Simulation summary

1. PoO2 (Fm-3m), zirconium on the polonium site (Zr_{Po}): r2SCAN with HSE06 band edges (remark: further charges may be stable) (2+/4+) defect level above the top of the valence band 0.64 eV, (2+/4+) defect level below the bottom of the conduction band 1.94 eV, (0/2+) defect level above the top of the valence band 0.76 eV, (0/2+) defect level below the bottom of the conduction band 1.82 eV
2. orthorhombic BeSiN2 (Pna21), antisite nitrogen on the silicon sublattice (N_{Si}): HSE (0/1+) defect level above the top of the valence band 2.80 eV, (0/1+) defect level below the bottom of the conduction band 3.70 eV, (1-/0) defect level above the top of the valence band 3.40 eV, (1-/0) defect level below the bottom of the conduction band 3.11 eV, (2-/1-) defect level above the top of the valence band 4.61 eV, (2-/1-) defect level below the bottom of the conduction band 1.89 eV
3. ordered Na5.5Li2.5Ba7N3 (F-43m), (1 1 1) surface plane, top layer Na, then 3 Na: r²SCAN vacuum work function 2.54 eV
4. Li4SeO5 (C2/c), interstitial O: r2SCAN with HSE06 band edges (1+/2+) defect level above the top of the valence band 0.34 eV, (1+/2+) defect level below the bottom of the conduction band 4.47 eV, (0/1+) defect level above the top of the valence band 1.50 eV, (0/1+) defect level below the bottom of the conduction band 3.31 eV, (1-/0) defect level above the top of the valence band 2.92 eV, (1-/0) defect level below the bottom of the conduction band 1.88 eV
5. MgO (Fm-3m), nitrogen in an interstitial position (N_{i}): r2SCAN with HSE06 band edges zero-phonon line (ZPL) for hole capture at q = -1 3.94 eV, relaxation energy E_rel (hole capture, initial charge -1) 1.52 eV, peak emission energy Eem for hole capture at charge -1 (if radiative) 2.42 eV, spectral width of the emission at room temperature (h⁺ capture, initial q = -1) 0.87 eV
6. La3BeAlS7 (P63), silicon on the aluminum site (Si_{Al}), growth conditions most conducive to defect formation: r2SCAN with HSE06 band edges (remark: further charges may be stable) defect formation energy ΔHD,q (q = +1, EF = EV) -0.22 eV, defect formation energy ΔHD,q (q = 0, EF = EV) 1.52 eV, defect formation energy ΔHD,q (q = -1, EF = EV) 3.26 eV
7. Sr3Cu2Cd2As4 (P-3m1), Cd–Cu exchange defect, charge: 0: r²SCAN formation energy of a close antisite pair 0.62 eV
8. ZnAl2O4 spinel (Fd-3m), hydrogen in an interstitial position (H_{i}): r2SCAN with HSE06 band edges zero-phonon line (ZPL) for hole capture at q = -1 4.28 eV, relaxation energy E_rel (hole capture, initial charge -1) 1.04 eV, average phonon energy for hole capture in charge state -1 78 meV, lower-bound estimate of the Huang–Rhys parameter S for hole trapping in charge state -1 13.3, classical activation barrier to radiationless hole capture at a centre of charge -1 2.54 eV, peak emission energy Eem for hole capture at charge -1 (if radiative) 3.24 eV
9. ordered Ga0.75Al0.25N (P-43m), vacancy on the nitrogen sublattice (V_{N}), growth conditions most conducive to defect formation: r2SCAN with HSE06 band edges defect formation energy ΔHD,q (q = +3, EF = EV) -0.83 eV, defect formation energy ΔHD,q (q = +2, EF = EV) -0.41 eV, defect formation energy ΔHD,q (q = +1, EF = EV) 0.13 eV, defect formation energy ΔHD,q (q = 0, EF = EV) 3.33 eV, defect formation energy ΔHD,q (q = -1, EF = EV) 6.88 eV, defect formation energy ΔHD,q (q = -2, EF = EV) 11.31 eV
10. Sr3Ga3SbSi2O14 (P321), (10-10) surface plane, top layer O, then Sr, from the bulk band edges: r²SCAN ionization energy 7.45 eV
11. SrPt3P (P4/nmm), (100) surface, ending in half a plane of SrPtP over 2 Pt: r²SCAN vacuum work function 3.91 eV
12. wurtzite BeO, copper on the beryllium site (Cu_{Be}): r2SCAN with HSE06 band edges zero-phonon line for electron capture in charge state 0 5.42 eV, lattice reorganization energy λ (e⁻ capture, initial q = 0) 1.10 eV, average phonon energy for electron capture in charge state 0 108 meV, lower limit on the Huang–Rhys factor for electron capture by a center of charge 0 10.2, classical ΔEb for nonradiative electron capture at charge 0 4.28 eV, peak photon energy emitted if electron capture by the 0 charge state is radiative 4.33 eV